{"compound": "amorphous SiO2 surface bearing 4.1 OH groups per nm²", "system": "reaction O-H* + O-ZnCl* → (O)2Zn* + HCl (later ligand exchange; following O-H* + ZnCl2 → O-ZnCl* + HCl; the grafted Zn is bonded to one O and one OH of the surface), A = 1.45 nm² per surface cell", "method": "rev-vdW-DF2//r²SCAN+rVV10", "remark": "r2SCAN+rVV10 missed its lab check on barriers; a lower path may exist; may be largely strain; one patch of a glass that a learned potential made; the saddle may be that of another motion", "forward activation energy [eV]": 1.55, "E_a,rev (from adsorbed products) [eV]": 0.20, "ΔE‡_overall, largest rise from any state to a subsequent one, desorption step included [eV]": 1.87}
{"compound": "β-Si3N4(0001) functionalized with 6.0 NH2 and 6.0 NH per square nanometer", "system": "reaction Al-N-H* + SiH2Cl2 → Al-N-SiH2Cl* + HCl (next cycle's ligand exchange; following N-H* + AlMe3 → N-AlMe2* + CH4 and then N-AlMe2* + NH3 → N-AlMe(NH2)* + CH4 and then N-AlMe(NH2)* + NH3 → N-Al(NH2)2* + CH4; the grafted Al is bonded to one N and two NH2 of the surface), in-plane supercell area of 1.50 nm²", "method": "HSE06-D3(BJ)//r²SCAN+rVV10", "remark": "r2SCAN+rVV10 missed its lab check on barriers", "forward barrier from the adsorbed state [eV]": 0.48, "E_TS relative to the separated reactants [eV]": -1.00, "activation barrier for the reverse reaction, starting from the adsorbed products [eV]": 0.04, "effective activation barrier E_eff (maximum height of any state above any preceding state, desorption included) [eV]": 1.29}
{"compound": "Ge(100)-(2×1):H,SH in which every dimer carries one SH and one H and every SH sits on the same side of the row", "system": "etch step (*Ge)2(*GeH)Ge(SH) + HF(g) + HF(g) → (*Ge)2(*GeH)GeF + HF(g) + H2S(g) (HF replacing SH, with a second HF as the proton's relay), site Ge starting with bonds to S at 2.26 Å and to Ge at 2.45, 2.46, 2.50 Å, 1.28 nm² cell", "method": "RPBE//r²SCAN+rVV10", "remark": "r2SCAN+rVV10 missed its lab check on barriers", "activation energy E_a, referenced to the adsorbed state [eV]": 0.74, "max_(i<j) (E_j − E_i) along the reaction path, including desorption [eV]": 0.74}
{"compound": "Si(001)-(2×1):H surface, apart from the reacting sites", "system": "reaction Si4H10(g) → Si2H5* + Si2H5* (dissociative adsorption) at the two atoms of one dimer (bare Si and bare Si), A = 2.36 nm² per surface cell", "method": "r²SCAN+rVV10", "remark": "this method missed its lab check on barriers; a lower path may exist", "E_a (relative to the adsorbed state) [eV]": 0.58, "transition state energy with respect to the isolated reactants [eV]": -0.16, "energy barrier of the reverse step [eV]": 2.65, "overall energy barrier (largest rise from any state to a later one) [eV]": 0.58}